Calculated properties

At the r2SCAN+rVV10 on rescaled r2SCAN geometries level, the V_Ti–Br complex in titanium trialuminide (TiAl₃) in #139 (Br coordinated by 3 Ti and 9 Al, one Al displaced from its lattice site onto the Ti sublattice) (remark: not checked against measurements) shows a binding energy of interstitial Br to the vacancy (positive if they attract, without zero-point energy) of 3.64 eV and a binding energy of interstitial Br to the vacancy (positive if they attract, with zero-point energy from r2SCAN) of 3.63 eV.
At the r2SCAN+rVV10 level, the band of the bend of NH bonded to Hf and Si (one mode per cell) at the reacting site after the step N-H* + Hf(NMe2)4 → N-Hf(NMe2)3* + HNMe2 on a-Si₃N₄ with 4.3 NH₂ sites/nm² and 4.3 NH sites/nm² (slab model with a cell area of 1.2 nm²) (remark: such values missed their lab check in r2SCAN+rVV10; one small patch, and a learned potential made the glass; the product may have lower forms) shows a harmonic wavenumber of 1062 cm-1.
At the r²SCAN level, Li_Ga at an a-type edge threading dislocation in gallium mononitride (GaN) in #186 (Burgers vector 1/3⟨11-20⟩, line along [0001], glide plane (1-100), core structure: 8 ring, one defect per 10.4 Å of line) shows a distance from Li to its nearest atom (at the core, charge -2) of 2.08 Å, a Löwdin charge of Li (at the core, charge -2) of 0.78 e, a distance of its best site from the core's centre (charge -2) of 2.5 Å and an excess Voronoi volume of its best site in the clean core (charge -2) of 15.6 %.
At the PBEsol on HSE06 geometries level, a manganese dopant on a silicon site (Mn_Si) in disilicon dinitride oxide (Si₂N₂O) in #36 (charge +1, spin 1, about C1 symmetry, nucleus: Mn with 1 O at 1.68 Å and 3 N at 1.75 to 1.76 Å, part of the defect and with the most spin) (remark: transition-metal guests' couplings missed their lab check; the orbital term is left out, and may be large) shows an isotropic ⁵⁵Mn hyperfine coupling a of -87.4 MHz and an axial ⁵⁵Mn hyperfine coupling b (A∥ = a + 2b) of -29.6 MHz.
According to r²SCAN, an O atom (bonded to 3 Ga; 3.03 Å from the defect) at an O vacancy holding one H (charge +1; as H on metal; the missing O was bonded to 1 Ga and 3 Zn; nearest metals Ga at 1.8 Å, Zn at 2.1 Å, Zn at 2.6 Å, Zn at 2.8 Å and Ga at 3.2 Å) in amorphous Ga-Zn-O with Ga:Zn = 1:5 (remark: not checked against measurements; a learned potential made the glass; without the cell's charged background, about 0.2 eV higher per unit of positive charge; with the core hole its sign may differ) has an initial-state O 1s binding-energy shift (relative to its element's mean in the defect-free film) of 0.41 eV and an initial-state O 1s binding-energy shift (relative to the same atom without the defect) of 0.12 eV.
According to optB88-vdW//rev-vdW-DF2, the reaction NH3* → NH2* + H* on Rh(111) precovered with 9.9 CO per nm² (1.01 nm² cell) (remark: not checked against measurements) has a reaction energy (each species adsorbed separately) of 1.07 eV.
According to r2SCAN ΔSCF on r2SCAN+rVV10 geometries, an F atom (bonded to S; one of 2 alike) of intact adsorbed SF4 on O-precovered Ru(0001) (0.25 ML, hcp sites, 2×2) (0.99 nm⁻² coverage) (remark: its lab check passed, but had no case like this; at best metastable, as a reacted form is lower; a bond of the surface opens) has a core-level F 1s binding energy (from the Fermi level, calibrated to one measured line) of 684.82 eV.
According to r2SCAN with semicore states, an O atom (bonded to 3 In at 2.07 to 2.12 Å) (the higher in coupling of 2 such) in amorphous mixed oxide of indium, gallium and zinc in the atomic proportions 10:1:1 (defect-free quenched configuration #6) (remark: such values missed their lab check; a learned potential made the glass) has a quadrupole coupling C_Q of ¹⁷O of 2.44 MHz.
According to optB88-vdW//rev-vdW-DF2, an adlayer of atomic Ni on Ni/Si-terminated NiSi(010) (axes b < a < c) (periodic surface cell of 1.16 square nanometres) (remark: not checked against measurements) has a mean formation energy per adsorbate (0.9 per nm², against Ni(s)) of -0.39 eV.
At the binary-encounter-Bethe (BEB) theory on G0W0 levels//ωB97X-D3(BJ) level, gaseous Ta(NEtMe)2 (name: bis(ethylmethylamido)tantalum) (remark: not checked against measurements) shows a peak total electron-impact ionization cross section of 31.0 Å² and an electron energy at the peak of the ionization cross section of 66 eV.
At the r2SCAN+rVV10 level, the AbbA BccB stacking configuration of a parallel GaS bilayer (layers pressed together at 2 GPa, registry given from bottom to top, anions as capital letters) (remark: not checked against measurements) shows a valence band maximum relative to the vacuum above (at 0.13 of the way from Γ to K) of -6.048 eV, a share of the valence band maximum on layer 1 from the bottom of 49 %, a share of the valence band maximum on layer 2 from the bottom of 51 %, a conduction band minimum relative to the vacuum above (at M) of -3.839 eV, a share of the conduction band minimum on layer 1 from the bottom of 48 % and a share of the conduction band minimum on layer 2 from the bottom of 52 %.
At the r2SCAN+rVV10//rev-vdW-DF2 level, TiCl4 adsorbed on Al-terminated γ-TiAl(110) precovered with 6.6 C2H5 per nm² (periodic surface cell of 1.37 square nanometres) (remark: the same calculation in rev-vdW-DF2 missed its lab check on clean surfaces; the surface itself rearranges; the energy of spin polarization is rev-vdW-DF2's; the program warned about an electronic state; an adsorbed state may be short-lived; may include a further rebuilding of the surface; the slab's lower magnetic state isn't used) shows an adsorption energy (negative if bound) of -0.57 eV.